4H-silicon carbide, Ir_C, 4H phase, Ir displaced from the quasi-cubic C site on relaxation, -1 charge state, without phonon-electron scattering, isotropic average / HSE06 (partly with r²SCAN force constants) + T-matrix and Boltzmann transport (remark: the same calculation in r2SCAN missed its lab check on dopants that give free carriers; the defect's scattering is probably a little low; from a small supercell, whose images affect the defect strongly) / threshold defect concentration (lowering the lattice thermal conductivity at 300 K by 10%): 7.5e+17 cm⁻³ / threshold defect concentration (lowering the lattice thermal conductivity at 300 K by 50%): 1.9e+19 cm⁻³